* pristine Ru(0001) against a methylated amorphous SiO2 model of SiOCH bearing 2.8 Si-CH3 and 1.4 OH groups per nm², initial uptake of bis(ethylcyclopentadienyl)ruthenium after the inhibitor CF3COOH (100 Pa; a full layer wherever it stays), precursor at 10 Pa: transition-state theory on rev-vdW-DF2//r2SCAN+rVV10 (no better than guessing on published processes) (remark: this method missed its lab check on sticking probabilities; first steps on ideal surfaces, not a film's selectivity; one patch of a glass that a learned potential made; the limits are for a further step that takes 1 s or no time; the slab may have a lower form; this approach missed its lab check on selectivity) lower limit of log10 of the uptake rate on Ru(0001) over that on SiOCH (150 °C) -32.3, upper limit of log10 of the uptake rate on Ru(0001) over that on SiOCH (150 °C) -29.4